Simulation summary

When the (010) surface of GaAl2As2Sb (Imm2) (12.4 Å film) is calculated with DFT-PBEsol, the calculated band gap is 0.6 eV.